* MgN₂Cl₂ (No. 12): r²SCAN+rVV10 hole effective mass along the b axis 3.1 mₑ, m*h,a 3.3 mₑ